Simulation summary

- a Si dangling bond (backed by three Si) near the interface of SiO2 on Si(001) under 1.5% biaxial compression, 0.9 Å into the Si from interface 2: DFT-HSE06 (remark: one site in one model; one charge is only metastable; this method failed its lab check) defect level for the vertical transition from charge +1 to 0, measured from the silicon valence band edge 0.02 eV, reorganization energy in the final charge state, q = +1 → 0 0.25 eV, mass-weighted distortion ΔQ (+1/0) 2.3 amu^½ Å
- a Si dangling bond (backed by three Si) near the interface of HfO2/SiO2 on Si(001) (model 2), 0.6 Å into the Si from interface 4, the lower (001) face of Si against SiO2: DFT-HSE06 (remark: one site in one model; one charge is only metastable; this method failed its lab check) defect level for the vertical transition from charge +1 to 0, measured from the silicon valence band edge 0.15 eV, reorganization energy in the final charge state, q = +1 → 0 0.27 eV, mass-weighted distortion ΔQ (+1/0) 2.6 amu^½ Å